Compound & Space group & Case & Functional & Remark & Result & lab value \\
\hline
IrIn$_{31}$Sb$_{32}$ & Cm, no. 8 & (511) facet & r2SCAN & on the IrIn16Sb15 side of (511), next to Ir & activation barrier E$_{a}$ for CH$_{4}$(ads) dissociation calculated with the r2SCAN functional 0.18 eV; CH$_{4}$ dissociation TS energy (r2SCAN) -0.14 eV; energy of dissociatively adsorbed CH$_{4}$ with adjacent fragments, using the r²SCAN functional -0.51 eV & - \\
Mo$_{4}$Ga$_{2}$C$_{3}$ & P$\bar{6}$m2, no. 187 & - & r2SCAN & - & elastic shear modulus 141 GPa; E 352 GPa & - \\
Li7ZnP & P3m1 & (01-11) surface & r2SCAN & - & surface energy per unit area 0.54 J/m^2 & - \\
Sr$_{23}$CePoTe$_{7}$O$_{48}$ & P1, no. 1 & - & r2SCANh & - & computed bandgap energy 2.05 eV & - \\
In$_{6}$AlAs$_{7}$ & R3, no. 146 & (01$\bar{1}$2) facet & r2SCAN+rVV10 & - & surface energy per unit area 0.84 J/m^2 & - \\
LiCuMgSiSe4 & I-4 & - & r2SCAN+rVV10 & - & bulk elastic modulus 53 GPa & - \\
KZr$_{3}$C$_{2}$S$_{2}$ & R$\bar{3}$m, no. 166 & - & r2SCAN & - & atomic volume 17.1 Å³/atom & - \\
Lu$_{2}$RuAl & Amm2, no. 38 & - & r2SCAN & - & D$_{calc}$ 9.46 g/cm^3; energy above the convex hull of competing phases 148 meV/atom; cohesion energy 5.05 eV per atom; DOS at the Fermi level 0.67 per eV per atom & - \\
Cu$_{2}$Cd$_{3}$Ge$_{2}$S$_{8}$ & P$\bar{4}$, no. 81 & (100) facet & r2SCAN & - & surface energy per unit area 0.47 J/m^2 & - \\
RuTeS & Pmn2$_{1}$, no. 31 & - & r2SCAN+rVV10 & - & formation enthalpy -0.47 eV per atom & - \\
LaZr4C2N3 & R-3m & - & PBEsol & - & magnetic moment per atom 0.00 μB per atom & - \\
rock-salt sodium fluoride & Fm$\bar{3}$m, no. 225 & - & HSE06 & - & computed bandgap energy 8.73 eV & band gap 11.5 eV \\
VFeCo$_{2}$ & P4/mmm, no. 123 & - & r2SCAN & - & average vacancy-set energy 1.89 eV & - \\
Cu$_{3}$O$_{2}$ & R$\bar{3}$m, no. 166 & - & r2SCAN & - & maximum magnetic moment on an individual atom 0.25 μB; μ_0M_s 0.18 T; abs((N_↑ − N_↓)/(N_↑ + N_↓)) at E$_{F}$ 16 %; energy change from FM to the most stable non-FM ordering 13 meV per magnetic atom & - \\
Y2Mo3O12 & R-3c & - & HSE06 & - & computed bandgap energy 5.47 eV & Y2Mo3O12 (phase not stated): optical gap 4.1 eV (undoped, sol-gel sample, absorbs water, optical absorption) \\
RbBa$_{2}$Pt$_{8}$ & R3m, no. 160 & (0001) facet & r2SCAN & - & surface energy per unit area 0.81 J/m^2 & - \\
CaGd$_{4}$Bi$_{4}$O$_{13}$ & C2/m, no. 12 & - & HSE06 & - & computed direct band gap 1.83 eV & - \\
sodium tetraiodoaluminate & Pnma, no. 62 & - & HSE06 & - & computed direct band gap 4.51 eV & - \\
Ni$_{3}$Ge$_{2}$ & Pnma, no. 62 & (001) facet, slab: large & RPBE & - & RPBE-calculated hydrogen adsorption energy ΔE_H* -0.48 eV; RPBE-calculated chlorine adsorption energy ΔE_Cl* -0.76 eV; DFT-RPBE ΔΔE_ads(H − Cl) 0.28 eV & - \\
ScZr2B6 & R-3m & - & r2SCAN & - & formation enthalpy -1.02 eV per atom & - \\
1T-germanium disulfide & P$\bar{3}$m1, no. 164 & scheme: MBD-FI, parts: layers & the tool for HSE06 with many-body dispersion & - & HSE06 exfoliation energy without dispersion correction -4.5 meV/Å^2 & - \\
HfNb$_{3}$Se$_{2}$ & C2/m, no. 12 & - & r2SCAN+rVV10 & - & magnetic moment per atom 0.00 μB per atom & - \\
MnB$_{13}$C & Ima2, no. 46 & - & r2SCAN & - & magnetic moment per atom 0.00 μB per atom & - \\
TaPd$_{3}$ & P6$_{3}$/mmc, no. 194 & (0001) facet & LDA & - & work function Φ 5.19 eV & - \\
Al$_{2}$(TeO$_{3}$)$_{3}$ & P6$_{3}$/m, no. 176 & - & r2SCAN+rVV10 & - & elastic shear modulus 26 GPa; E 66 GPa & - \\
CsAsS3 & Immm & - & HSE06 & - & computed bandgap energy 2.39 eV & - \\
HfZr$_{4}$C$_{4}$ & I4/m, no. 87 & - & r2SCAN & - & magnetic moment per atom 0.00 μB per atom & - \\
Cu$_{24}$Al$_{7}$Sb & Pm$\bar{3}$m, no. 221 & - & LDA & - & formation enthalpy -0.15 eV per atom & - \\
Ti$_{13}$Nb$_{2}$Al$_{3}$Sb$_{9}$ & P6$_{3}$/mcm, no. 193 & - & r2SCAN & - & D$_{calc}$ 6.79 g/cm^3; energy above the convex hull of competing phases 26 meV/atom; cohesion energy 4.50 eV per atom; DOS at the Fermi level 0.64 per eV per atom & - \\
Ti$_{2}$Rh$_{3}$GeSb$_{3}$ & P3m1, no. 156 & - & PBEsol & - & bulk elastic modulus 143 GPa & - \\
Sc$_{9}$Sb$_{3}$N$_{8}$ & P3m1, no. 156 & - & r2SCAN & - & atomic volume 15.8 Å³/atom & - \\
lithium tungstate & I$\bar{4}$2d, no. 122 & - & r2SCAN & - & bulk elastic modulus 52 GPa & - \\